Calculated properties

Q: What does Boltzmann equation in r²SCAN, with Li's mass set to 39 give for chalcopyrite LiAlTe2 (temperature: 300, mass of: Li, mass: 39.0)?
A: The average lattice thermal conductivity at 300 K (BTE, r2SCAN) with the atomic mass of one element changed is 5.06 W/(m·K), the lattice thermal conductivity along the most conductive direction at 300 K (BTE, r2SCAN, atomic mass of one element changed) is 5.93 W/(m·K), the r2SCAN BTE phonon thermal conductivity κph in the direction of poorest heat conduction at 300 K, with one element assigned a different mass is 4.62 W/(m·K), the lattice thermal conductivity anisotropy κ_max/κ_min at 300 K with one element's mass changed (BTE, r2SCAN) is 1.28, the direction-averaged κL at 300 K without isotope scattering (r2SCAN phonon BTE, modified atomic mass for one element) is 5.18 W/(m·K) and the r²SCAN BTE mode-averaged phonon linewidth normalized by frequency at 300 K with mass substitution on one element is 1.05 %.

Q: What does Boltzmann equation in r²SCAN, with Sr's mass set to 24.3 give for SrIn2N2 (R-3m) (temperature: 300, mass of: Sr, mass: 24.3)?
A: The average lattice thermal conductivity at 300 K (BTE, r2SCAN) with the atomic mass of one element changed is 15.69 W/(m·K), the lattice thermal conductivity along the most conductive direction at 300 K (BTE, r2SCAN, atomic mass of one element changed) is 16.90 W/(m·K), the r2SCAN BTE phonon thermal conductivity κph in the direction of poorest heat conduction at 300 K, with one element assigned a different mass is 13.27 W/(m·K), the lattice thermal conductivity anisotropy κ_max/κ_min at 300 K with one element's mass changed (BTE, r2SCAN) is 1.27, the direction-averaged κL at 300 K without isotope scattering (r2SCAN phonon BTE, modified atomic mass for one element) is 15.74 W/(m·K) and the r²SCAN BTE mode-averaged phonon linewidth normalized by frequency at 300 K with mass substitution on one element is 1.53 %.

Q: What does Boltzmann equation in r²SCAN, with Hg's mass set to 112.4 give for ordered Mg0.25Hg0.5Cd0.25Te (I-42m, no. 121) (temperature: 300, grain: 20, mass of: Hg, mass: 112.4)?
A: The average lattice thermal conductivity at 300 K (BTE, r2SCAN) with the atomic mass of one element changed is 1.06 W/(m·K), the lattice thermal conductivity along the most conductive direction at 300 K (BTE, r2SCAN, atomic mass of one element changed) is 1.11 W/(m·K), the r2SCAN BTE phonon thermal conductivity κph in the direction of poorest heat conduction at 300 K, with one element assigned a different mass is 0.97 W/(m·K), the lattice thermal conductivity anisotropy κ_max/κ_min at 300 K with one element's mass changed (BTE, r2SCAN) is 1.14, the direction-averaged κL at 300 K without isotope scattering (r2SCAN phonon BTE, modified atomic mass for one element) is 1.07 W/(m·K) and the r²SCAN BTE mode-averaged phonon linewidth normalized by frequency at 300 K with mass substitution on one element is 4.51 %.

Q: What does Boltzmann equation in r²SCAN, with Hg's mass set to 69.7 give for Cu2HgSnTeS3 (Cm, no. 8) (temperature: 300, mass of: Hg, mass: 69.7) (remark: without scattering by electrons)?
A: The average lattice thermal conductivity at 300 K (BTE, r2SCAN) with the atomic mass of one element changed is 2.51 W/(m·K), the lattice thermal conductivity along the most conductive direction at 300 K (BTE, r2SCAN, atomic mass of one element changed) is 2.81 W/(m·K), the r2SCAN BTE phonon thermal conductivity κph in the direction of poorest heat conduction at 300 K, with one element assigned a different mass is 2.08 W/(m·K), the lattice thermal conductivity anisotropy κ_max/κ_min at 300 K with one element's mass changed (BTE, r2SCAN) is 1.35, the direction-averaged κL at 300 K without isotope scattering (r2SCAN phonon BTE, modified atomic mass for one element) is 2.53 W/(m·K) and the lattice thermal conductivity along the a axis at 300 K from the Boltzmann transport equation in r2SCAN with the atomic mass of one element changed is 2.64 W/(m·K).